First-principles data

LDA+SOC gives B4N3P (No. 38) (remark: doubtful) a directionally averaged hole effective mass (harmonic mean) of 0.478 m_e.

SCAN gives θ-Al2O3 (C2/m) (+0.8% biaxial strain in the (001) plane) a directionally averaged hole effective mass (harmonic mean) of 3.760 m_e.

rev-vdW-DF2 predicts that WMoSTe3 (Imm2) has a directionally averaged hole effective mass (harmonic mean) of 0.632 m_e.

PBE+D3(BJ) predicts that AlB7As8 (No. 42) (remark: doubtful: the gap is so narrow that the bands may be inverted) has a directionally averaged hole effective mass (harmonic mean) of 0.563 m_e.

r2SCAN meta-GGA predicts that LiTaO3 (No. 167) (P = 16 GPa) has a directionally averaged hole effective mass (harmonic mean) of 0.699 m_e.

DFT (PBE) gives B4SbP3 (P-43m) (+1% biaxial strain in the (110) plane) a directionally averaged hole effective mass (harmonic mean) of 0.293 m_e, an E_strain of 2.839 meV per atom and a mean in-plane normal stress in the tension-positive convention of 3.476 GPa.

r2SCAN meta-GGA predicts that Ga2AlAs2Sb (No. 8) has a directionally averaged hole effective mass (harmonic mean) of 0.129 m_e.

GFN1-xTB (tight binding) gives 3C-SiC ((111) biaxial strain, ε = +1.5%) a directionally averaged hole effective mass (harmonic mean) of 0.747 m_e, an E_strain of 7.590 meV per atom and a mean in-plane normal stress in the tension-positive convention of 7.020 GPa. Measurements on unstrained SiC (3C, F-43m) find a hole mass of 0.45 m_e.

DFT (PBEsol) predicts that Na2HfMoO6 (No. 146) (+1.5% strain along [1-100], no Poisson relaxation) (remark: doubtful) has a directionally averaged hole effective mass (harmonic mean) of 2.889 m_e.

DFT (PBEsol) gives ordered Cd0.5Zn0.5WO4 (No. 3) (+3% strain along [010], no Poisson relaxation) a directionally averaged hole effective mass (harmonic mean) of 1.064 m_e, an E_strain of 4.268 meV per atom and an applied uniaxial stress (σ > 0 for tension) of 3.974 GPa.

DFT (PBE) gives perovskite KZnF3 (No. 221) (+1% uniaxial deformation along [001]) (remark: doubtful) a directionally averaged hole effective mass (harmonic mean) of 1.121 m_e.

DFT-LDA predicts that ordered Sn0.5Ge0.5S (No. 31) (shear strain of +3.6% between the [001] and [100] directions) has a directionally averaged hole effective mass (harmonic mean) of 0.309 m_e.

DFT (PBEsol) gives ordered Mg0.5Cd0.25Zn0.25S (No. 166) (remark: doubtful) a directionally averaged hole effective mass (harmonic mean) of 1.048 m_e.

DFT (PBEsol) predicts that ordered Ge0.75Sn0.25O2 (No. 10) has a directionally averaged hole effective mass (harmonic mean) of 1.337 m_e.

PBE+D3(BJ) predicts that WMo3S8 (Cm) has a directionally averaged hole effective mass (harmonic mean) of 0.679 m_e, an isotropic shear modulus μ (Hill approximation) of 46.16 GPa, a polycrystalline Young's modulus (Hill) of 111.0 GPa and a Poisson's ratio (Voigt–Reuss–Hill average) of 0.203.

DFT (PBE) gives spinel Ge3N4 (remark: doubtful) a directionally averaged hole effective mass (harmonic mean) of 0.782 m_e.

RPBE predicts that MgZn2O3 (No. 8) has a directionally averaged hole effective mass (harmonic mean) of 0.697 m_e.

DFT (PBE) predicts that Cu2ZnHfS4 (No. 82) (+1% uniaxial deformation along [110]) (remark: doubtful) has a directionally averaged hole effective mass (harmonic mean) of 0.802 m_e.

PBE+D3(BJ)-ATM gives rutile GeO2 ((001) biaxial strain, ε = -1%) a directionally averaged hole effective mass (harmonic mean) of 1.316 m_e, an E_strain of 2.051 meV per atom and a mean in-plane normal stress in the tension-positive convention of -3.569 GPa.

PBE+D3(BJ)+SOC predicts that a freestanding sheet of InS (uniaxial strain of +2.4% parallel to the shortest primitive vector) (remark: doubtful) has a directionally averaged hole effective mass (harmonic mean) of 4.059 m_e.

DFT-LDA predicts that B2NP (No. 115) has a directionally averaged hole effective mass (harmonic mean) of 0.245 m_e, an isotropic shear modulus μ (Hill approximation) of 222.4 GPa, a polycrystalline Young's modulus (Hill) of 510.5 GPa, an elastic constant C11 of 537.2 GPa and an elastic constant C12 of 42.18 GPa.

DFT-LDA predicts that Cd5ZnTe6 (No. 156) (ε_biax = +2.25% in the (11-20) plane, all other strains zero) has a directionally averaged hole effective mass (harmonic mean) of 0.133 m_e and a mean in-plane normal stress in the tension-positive convention of 2.196 GPa.

revTPSS gives HfGeSi2O8 (No. 47) a directionally averaged hole effective mass (harmonic mean) of 1.646 m_e.

DFT-LDA gives ordered Sn0.5Ge2.5N4 (No. 166) a directionally averaged hole effective mass (harmonic mean) of 0.811 m_e.